Relaxed structures from a DFT study of these cases:
- an N vacancy with added H near the interface of Si3N4 on Si(001)
- an N vacancy near the interface of Si3N4 on Si(001)

They can include metastable forms and reference structures, such as a clean host or a free molecule. Learned potentials proposed many of the starting structures, and made any amorphous part.

A periodic cell (H18N72Si163), relaxed in r2SCAN:
253
Lattice="11.5491 0 0 0 11.5491 0 0.5542 0.4135 28.1478" pbc="T T T"
N 6.836 3.565 0.014
Si 6.579 8.983 0.03
N 11.379 5.034 0.117
N 6.539 10.671 0.082
H 0.118 5.976 0.35
N 4.049 3.912 0.531
N 4.142 0.239 0.551
Si 9.701 0.461 0.75
Si 9.736 8.482 0.949
Si 9.914 4.544 1.015
Si 2.472 3.453 1.176
Si 2.536 11.521 1.22
Si 5.663 3.801 1.257
Si 2.826 7.727 1.315
Si 5.635 11.43 1.387
Si 5.226 7.846 1.528
Si 9.964 2.346 2.214
Si 2.13 5.671 2.348
Si 9.765 6.4 2.377
Si 5.894 5.826 2.516
Si 9.645 10.213 2.463
Si 6.001 1.907 2.586
Si 2.167 9.637 2.561
Si 2.254 1.785 2.712
Si 5.722 9.691 2.908
Si 8.042 2.146 3.73
Si 0.183 6.056 3.699
Si 0.192 2.134 3.793
Si 7.878 6.055 3.779
Si 0.105 9.883 3.759
Si 3.971 5.774 3.888
Si 7.833 9.848 3.933
Si 4.143 1.924 4.051
Si 3.846 9.735 4.204
Si 0.18 4.103 5.104
Si 7.931 4.072 5.112
Si 0.167 7.925 5.138
Si 0.166 0.212 5.198
Si 7.9 0.256 5.226
Si 7.854 7.892 5.238
Si 4.045 3.922 5.295
Si 3.95 7.704 5.312
Si 4.006 0.115 5.489
Si 9.828 4.05 6.513
Si 9.81 7.855 6.55
Si 9.811 0.166 6.603
Si 2.061 4.023 6.558
Si 6.019 4.019 6.552
Si 2.022 7.842 6.609
Si 5.93 7.834 6.594
Si 2.016 0.192 6.688
Si 6.014 0.173 6.68
Si 9.813 2.141 7.913
Si 5.967 5.92 7.948
Si 9.811 5.941 7.93
Si 2.039 2.145 7.983
Si 5.978 2.135 7.973
Si 2.054 5.924 7.955
Si 5.971 9.745 7.973
Si 2.067 9.757 7.975
Si 9.807 9.757 7.953
Si 4.01 2.142 9.29
Si 7.91 2.135 9.311
Si 11.686 2.139 9.346
Si 4.011 5.943 9.28
Si 7.883 5.931 9.304
Si 11.709 5.921 9.332
Si 7.884 9.723 9.336
Si 4.019 9.761 9.305
Si 11.716 9.733 9.351
Si 4.017 0.172 10.592
Si 7.89 0.167 10.595
Si 11.715 0.163 10.622
Si 7.881 4.05 10.709
Si 11.715 4.049 10.738
Si 4.003 4.055 10.677
Si 4.017 7.83 10.695
Si 7.868 7.799 10.73
Si 11.721 7.804 10.744
Si 5.952 0.207 11.916
Si 2.103 0.189 11.953
Si 5.919 4.065 12.042
Si 9.795 11.651 11.959
Si 2.112 4.063 12.089
Si 9.796 4.051 12.088
Si 2.117 7.809 12.111
Si 5.922 7.814 12.098
Si 9.786 7.756 12.103
Si 9.806 2.035 13.26
Si 2.141 2.087 13.347
Si 5.885 2.103 13.313
Si 9.779 9.733 13.341
Si 2.071 9.832 13.315
Si 5.976 9.858 13.276
Si 2.141 5.913 13.593
Si 5.889 5.897 13.553
Si 9.809 5.893 13.595
Si 7.86 2.001 14.529
Si 11.723 1.996 14.589
Si 4.04 10.001 14.562
Si 7.858 9.741 14.689
Si 11.696 9.724 14.683
Si 4.024 2.178 14.781
Si 7.816 5.831 14.921
Si 11.771 5.866 14.989
Si 4.032 5.906 15.097
Si 4.133 8.199 15.961
Si 7.854 11.722 15.956
Si 11.626 11.665 15.975
Si 3.98 0.259 16.111
Si 7.885 3.722 16.076
Si 11.77 3.735 16.121
Si 7.779 7.859 16.147
Si 11.855 7.931 16.227
Si 3.989 3.796 16.555
H 9.651 9.769 17.129
Si 9.717 0.663 17.298
Si 9.816 3.124 17.282
Si 9.764 8.277 17.292
Si 2.372 8.631 17.388
Si 1.943 11.711 17.375
Si 5.987 11.71 17.37
Si 5.916 8.54 17.46
Si 6.144 3.246 17.607
Si 1.877 3.209 17.776
N 6.068 10.148 18.168
N 2.129 10.185 18.253
N 1.472 1.535 18.398
N 6.176 1.575 18.45
N 2.813 7.388 18.524
H 6.406 6.696 18.79
N 5.696 7.424 18.769
N 9.787 3.933 18.896
N 6.668 4.346 18.909
N 1.349 4.471 18.884
H 11.62 7.064 18.852
H 6.827 10.12 18.861
N 4.133 5.149 19.44
Si 4.218 6.846 19.422
N 11.185 9.859 19.449
Si 10.011 11.148 19.426
Si 1.399 7.15 19.492
Si 9.867 8.7 19.591
Si 8.213 4.048 19.67
Si 11.375 4.236 19.718
Si 1.304 10.067 19.803
N 3.232 2.78 20.039
Si 0.895 1.357 20.065
N 8.799 10.072 20.096
Si 6.195 1.695 20.186
Si 5.427 4.354 20.181
Si 2.659 4.529 20.215
N 10.772 0.785 20.34
H 10.166 1.572 20.537
N 1.616 8.595 20.527
N 4.709 2.752 20.637
N 0.451 2.909 20.65
N 7.527 2.698 20.692
N 1.845 6.146 20.749
N 1.723 11.494 20.803
H 6.217 8.726 20.936
N 9.329 7.756 20.977
H 3.97 9.735 21.041
N 8.379 5.045 21.079
N 10.939 5.075 21.237
N 4.214 7.213 21.2
N 5.829 0.585 21.461
Si 2.569 7.572 21.485
H 6.617 5.734 21.614
Si 8.403 9.225 21.564
N 5.842 5.085 21.703
Si 9.594 6.14 21.655
N 6.681 9.239 21.688
N 4.039 10.198 21.942
Si 11.138 3.483 21.978
Si 8.16 3.623 22.023
N 3.2 4.559 21.985
Si 4.568 1.66 22.165
Si 5.716 10.547 22.246
Si 2.817 11.422 22.177
N 9.671 2.778 22.334
Si 4.393 5.8 22.265
H 11.623 8.563 22.33
H 11.026 11.594 22.758
N 11.328 7.894 23.035
Si 2.129 4.106 23.142
N 2.437 8.005 23.076
N 0.715 3.205 23.219
N 9.003 9.548 23.204
N 9.281 6.412 23.402
N 8.178 0.965 23.836
N 5.261 2.011 23.783
N 7.949 3.834 23.753
Si 9.831 8.081 23.802
N 2.15 10.841 23.774
N 10.897 11.568 23.773
Si 9.065 2.434 23.892
Si 1.135 7.385 23.896
N 4.349 6.034 24.007
N 6.046 10.825 23.961
N 1.51 5.692 24.104
Si 9.226 11.106 24.141
Si 2.706 9.219 24.243
H 4.476 7.891 24.281
Si 6.521 0.901 24.395
N 2.976 3.67 24.533
Si 8.424 5.344 24.502
H 0.805 5.238 24.744
N 4.313 8.8 24.711
Si 0.823 11.539 24.719
Si 11.953 2.763 24.837
Si 3.028 5.354 24.976
N 7.108 6.327 24.959
N 10.253 2.55 25.057
Si 4.373 2.82 25.063
Si 5.59 5.64 25.107
N 1.423 8.359 25.292
Si 5.559 9.781 25.263
N 1.277 1.499 25.496
N 10.11 8.405 25.527
N 5.178 4.149 25.824
N 8.817 10.864 25.82
N 11.953 4.124 25.907
N 9.133 4.905 26.041
N 6.548 1.037 26.142
N 11.945 10.684 26.089
Si 11.689 9.012 26.225
N 3.887 1.738 26.302
Si 10.307 3.736 26.268
N 7.004 8.865 26.279
Si 8.843 9.255 26.333
Si 6.83 7.111 26.505
N 4.747 10.598 26.49
N 2.828 5.476 26.663
N 5.276 6.502 26.662
Si 2.28 1.724 26.928
H 4.026 10.055 26.947
Si 7.985 0.418 26.986
Si 5.019 0.65 26.977
Si 1.411 4.593 27.206
Si 4.481 5.085 27.175
H 10.311 3.242 27.64
Si 8.597 5.098 27.712
N 7.86 6.623 27.743
Si 11.994 11.067 27.774
N 9.02 1.354 27.86
N 2.066 3.191 27.929
H 2.996 8.324 28.033
N 8.866 9.057 28.045
N 11.617 9.246 27.989
N 2.018 11.891 27.977
H 7.715 3.008 28.075
H 8.468 7.339 28.122
